First-principles data

crystal  space group  system  theory  lowest optical phonon at the zone centre (negative if imaginary) [cm⁻¹]
rock-salt InN  -  (001)-plane biaxial strain: -2.4%  PBEsol  164.1
Ca2NiO3Br  P4/nmm  -  rVV10  45.92
Ba2Cu2Cd2S5  C2/m  -  PBEsol  35.50
In4Ga2P3As3  P3m1  -  PBEsol  30.83